{"compound": "α-quartz SiO2", "space_group": "#154", "method": "r²SCAN+U", "energy to give off O2 [eV per molecule]": 9.36, "mass that the first step gives off as O2 [%]": 53.3}
{"compound": "orthorhombic copper iridium oxide (CuIrO4)", "space_group": "#65", "method": "r2SCAN", "remark": "the crystal is unstable", "energy to give off O2 [eV per molecule]": -0.66}
{"compound": "orthorhombic magnesium iridium oxide (Mg2IrO4)", "space_group": "#20", "method": "r2SCAN", "remark": "the crystal is unstable", "energy to give off O2 [eV per molecule]": 2.32}
{"compound": "Cu3Mo2O9", "space_group": "Pnma", "method": "r2SCAN", "remark": "the crystal is unstable", "energy to give off O2 [eV per molecule]": 2.81}
{"compound": "orthorhombic sodium vanadium oxide (NaV2O4)", "space_group": "#62", "system": "species: O2", "method": "r2SCAN", "energy to give off O2 [eV per molecule]": 6.92, "mass that the first step gives off as O2 [%]": 4.2}
{"compound": "orthorhombic bismuth titanium niobium oxide (BiTiNbO6)", "space_group": "#33", "method": "r²SCAN+U", "remark": "the crystal is unstable", "energy to give off O2 [eV per molecule]": 5.10}
{"compound": "Ba3Ru2O9", "space_group": "R-3c", "method": "r2SCAN", "energy to give off O2 [eV per molecule]": 1.05, "mass that the first step gives off as O2 [%]": 1.5}
{"compound": "Hf2TiO6", "space_group": "P42/mnm", "system": "species: O2", "method": "r2SCAN", "energy to give off O2 [eV per molecule]": 8.24, "mass that the first step gives off as O2 [%]": 1.4}
{"compound": "BaNpO4", "space_group": "Pbcm", "method": "r²SCAN+U", "energy to give off O2 [eV per molecule]": 3.86, "mass that the first step gives off as O2 [%]": 1.8}
{"compound": "cubic cobalt rhodium oxide (CoRh2O4)", "space_group": "#227", "system": "species: O2", "method": "r2SCAN", "energy to give off O2 [eV per molecule]": 2.98, "mass that the first step gives off as O2 [%]": 13.0}
{"compound": "orthorhombic sodium yttrium iridium oxide (NaYIrO4)", "space_group": "#38", "method": "r2SCAN", "remark": "the crystal is unstable", "energy to give off O2 [eV per molecule]": 2.48}
{"compound": "monoclinic neodymium manganese gallium oxide (Nd2MnGaO6)", "space_group": "#14", "method": "r2SCAN", "remark": "the crystal is unstable", "energy to give off O2 [eV per molecule]": 7.06}
{"compound": "ZrTi2O6", "space_group": "P1", "method": "r²SCAN+U", "remark": "the crystal is unstable", "energy to give off O2 [eV per molecule]": 7.07}
{"compound": "orthorhombic Li2V2Si2O9", "space_group": "#60", "method": "r²SCAN+U", "remark": "the crystal is unstable", "energy to give off O2 [eV per molecule]": 1.56}
{"compound": "natisite-type Li2VSiO5", "method": "r²SCAN+U", "energy to give off O2 [eV per molecule]": 5.52, "mass that the first step gives off as O2 [%]": 4.6}
{"compound": "hexagonal strontium tin oxide (SrSn3O4)", "space_group": "#190", "method": "HSE06", "remark": "the crystal is unstable", "energy to give off O2 [eV per molecule]": 3.83}